{"compound": "H-terminated Si(111) with one H per top-layer Si atom", "system": "etch step H(g) → H (on its neighbour Si), with none of the surface's bonds parted (the first reaction of H• near the Si-Si back bond of (*Si)3SiH), simulation cell with a 1.15 nm² cross-section parallel to the surface", "method": "r²SCAN+rVV10", "zero-point correction to the reaction energy (from the separated reactants to the product) [eV]": 0.13}
{"compound": "otherwise Cl-covered Si(001)-2×1 with rebonded SB steps", "system": "reaction Cl* + H* → HCl(g) (recombinative desorption) at two neighbouring rebonded atoms at a step's foot (Si-Cl and Ge-H), 4.73 nm² cell", "method": "r²SCAN+rVV10", "zero-point correction to the reaction energy (to the separated products) [eV]": -0.07}